First-principles data

When Ti3ThNa2O9 (space group P21/c, no. 14) is calculated with DFT (r2SCAN), the total magnetic moment per atom is 0.00 μB per atom.